Simulation summary

ScIn3F6 in Fmmm; r2SCAN shifted to the HSE06 gap; zero-frequency electronic refractive index 2.09; high-frequency dielectric constant 4.36; RI at 589 nm 2.56; Δn (long-wavelength limit) 0.405; refractive-index anisotropy at 589 nm 1.225; lowest photon energy with direct absorption coefficient α_dir ≥ 1 μm⁻¹ 2.15 eV